Calculated properties

Within QSGW with the vertex, CdGa2SnP4 [I-4] is found to have a bandgap Eg (QSGW + vertex) of 1.78 eV and a minimum direct band gap from QSGW with vertex corrections of 1.78 eV.